{"formula": "IrSi", "sg": "Pnma, orthorhombic", "case": "free-standing wire, 1.05 nm across and running along [010],, modeled as a periodic Ir10Si10 cell of 20 atoms", "xc": "PBEsol + non-self-consistent spin-orbit coupling on rescaled r²SCAN geometries", "remark": "functionals differ widely on its moments; its moments gain little, and may vanish with more k-points", "density of states at the Fermi level [states/(eV atom)]": 0.628}
{"formula": "adsorbate-free Mo(110)", "case": "C atom (in C8H20N2Si; bonded to 3 H and C; 4.0 Å above the adsorbate-free surface's top heavy atom; one of 2 alike) of reacted SiH2(NEt2)2 (split into C8H21N2Si (on Mo) and H (on Mo)), coverage = 0.65/nm2", "xc": "r²SCAN ΔSCF on r²SCAN+rVV10 geometries", "remark": "its lab check passed, but had no case like this; other products may be lower", "core-level C 1s binding energy (from the Fermi level, calibrated to one measured line) [eV]": 284.64}